Computed values

gas-phase dissociative ionization e⁻ + BH2(SMe) → BH(SMe) + H⁺ + 2 e⁻ by CCSD(T)//ωB97X-D3(BJ) (remark: not checked against measurements) -> minimum energy thermochemically required for the reaction at 0 K 17.99 eV
single Mg adatom on bare α-quartz SiO2(0001), closed by siloxane bridges by HSE06+D3(BJ)//r2SCAN+rVV10 (remark: the same calculation in r2SCAN+rVV10 missed its lab check on metal adatoms) -> E_ads (vs. isolated atom, negative = bound) -0.256 eV
perovskite SrTiO3 with 4 Sr replaced by Ca in a supercell of 8 formula units, one quasi-random cell, (110) film at -2% biaxial strain, space group Pm by r2SCAN+rVV10 (remark: not checked against measurements; for one orientation of the dopants) -> effective CN of Ca atoms 8.1, maximum displacement of calcium atoms from their ideal sites 0.43 Å, mean distance between titanium and its coordinating neighbours 1.928 Å, shortest Ti bond length 1.829 Å, effective CN of Ti atoms 5.7, maximum displacement of titanium atoms from their ideal sites 0.17 Å
fluorinated monoclinic ZrO2(-111) surface at a F coverage of 18.0 nm⁻², reaction Zr* + 4 F* + 3 SiCl4(g) → Zr vacancy + ZrFCl3(g) + 3 SiFCl3(g) at a top Zr atom (originally bonded to already come out onto the surface, 6.4 Å from its site, and has 6 F), in a rebuilt form of the surface, 1.33 nm² cell by ωB97M-V//r2SCAN+rVV10 (remark: r2SCAN+rVV10 missed its lab check on which materials etch; the surface has many rebuilt forms, and lower ones may exist; the surface is metastable, as it has a lower form) -> energy change of the overall reaction per etched atom 1.63 eV
inward C diffusion at W(110), 1.8 C atoms/nm², from its most stable site on the surface to that up to 2.15 Å deep by rev-vdW-DF2 -> overall activation energy (no ZPE) 2.21 eV, barrier zero-point correction ΔZPE -0.01 eV, prefactor of the rate constant at 300 °C 4.3e+12 s⁻¹
Si3N4, primary N recoil, β-Si3N4 structure, off the threefold axes, bonded to 3 Si, 182-atom cell at 0 K, kicked about 3° off [0001], 34° from pointing at a bonded neighbour, on a line that passes 0.1 Å from the N atom 2.9 Å ahead by r2SCAN molecular dynamics (remark: not checked against measurements) -> excess energy of the relaxed damaged cell over the undamaged cell following a recoil of 20.6 eV 6.70 eV, excess energy of the relaxed damaged cell over the undamaged cell following a recoil of 24.8 eV 6.70 eV, excess energy of the relaxed damaged cell over the undamaged cell following a recoil of 29.7 eV 9.20 eV
InF3(01-12), reaction In(OCH3)* + 2 F* → In vacancy + InF2(OCH3)(g) at a top In atom (originally bonded to 6 F), 1.17 nm² cell by HSE06-D3(BJ)//r2SCAN+rVV10 (remark: not checked against measurements) -> etch product desorption energy 5.05 eV
clean Cu(111), Br atom (bonded to 3 Cu of the surface) of reacted BrF3 (split into Br (on Cu) and 3 × F (on Cu)), coverage 1.14 per nm² by PBEsol ΔSCF on r2SCAN+rVV10 geometries (remark: not checked against measurements; other products may be lower) -> shift in Br 3d5/2 core ionisation energy (binding energy plus adsorbate-free surface work function) relative to bromine attached to 3 F in BrF3 gas -8.16 eV
an extra Cu atom in amorphous Ni50Zr50, relaxed from the largest voids, mean over sites by RPBE on r2SCAN geometries (remark: not checked against measurements; a learned potential made the glass) -> solution energy with respect to elemental bulk Cu 0.15 eV, E_sol(TS) of the lowest-barrier hop, ref. bulk Cu 0.83 eV
hcp Ru (11-24)[1-100] symmetrical tilt grain boundary containing B, interstitial, 3.1 solute atoms per nm² by PBEsol + Landauer transport (remark: the same calculation in r2SCAN missed its lab check on pure metals' clean boundaries; may not be converged) -> impurity-induced excess boundary resistance (resistance × area) -0.054 fΩ m², ASR (area-specific resistance) 0.687 fΩ m², ⟨R⟩, average electron reflection probability 54.6 %, G/A (Landauer) 0.7948 ×10¹⁵ S/m²
surface-fluorinated β-Ga2O3(010), 11.6 F nm⁻², reaction Ga* + 3 F* + 2 PEt3(g) → Ga vacancy + GaF3(PEt3)2(g) at a top Ga atom (originally bonded to 3 F and 2 O), 1.37 nm² cell by RPBE//r2SCAN+rVV10 (remark: not checked against measurements; the surface is metastable, as it has a lower form) -> energy change of the overall reaction per etched atom 0.53 eV
gaseous InH(NMe2)2, name: bis(dimethylamido)hydridoindium by ωB97M-V//ωB97X-D3(BJ) (remark: not checked against measurements) -> ionization energy without geometry relaxation 7.60 eV, adiabatic ionization potential 7.14 eV, electron affinity E(optimized neutral) − E(optimized anion) 0.58 eV, VDE (anion) 1.63 eV
hydroxylated monoclinic HfO2(-111), with 2.3 terminal OH and 2.3 bridging OH per nm², Cl atom (in Cl3Si; bonded to Si) of reacted SiCl4 (split into Cl3Si (on Hf and O) and Cl (on Hf)), coverage 0.76 per nm² by r2SCAN on r2SCAN+rVV10 geometries (remark: other products may be lower) -> net Bader charge of the chlorine atom in the ground state -0.74 e, Bader charge on Cl in the core-hole state, including the charge of the hole 0.04 e, screening electrons gained by the adsorbate with the core hole (Bader count, which overstates charge transfer) 0.17
bare Pt(111), reaction HfI4 → HfI3* + I*, 1.07 nm² cell by r2SCAN+rVV10 (remark: its electronic state is in doubt) -> Hf–I separation at the saddle point for the bond that breaks 4.06 Å, lower bound on the imaginary frequency of the transition state 29 cm⁻¹, ΔZPE‡ relative to the separated reactants 0.01 eV
bare, unpassivated (110) RuAl, B atom (in B2H4; bonded to 3 H and B, and to Ru of the surface) of reacted B2H6 (split into B2H4 (on Ru) and 2 × H (on Ru)), coverage 1.00 per nm² by r2SCAN on r2SCAN+rVV10 geometries (remark: other products may be lower) -> net Bader charge of the boron atom in the ground state 1.48 e, Bader charge on B in the core-hole state, including the charge of the hole -0.43 e, screening electrons gained by the adsorbate with the core hole (Bader count, which overstates charge transfer) 0.86
ZnEt2 adsorbed on bare Mo(110), coverage 0.89 per nm², intact by r2SCAN+rVV10 (remark: at best metastable, as a reacted form is lower in r2SCAN+rVV10) -> net charge of the adsorbed species by Bader partitioning -0.44 e, adsorbate-induced work function change -0.53 eV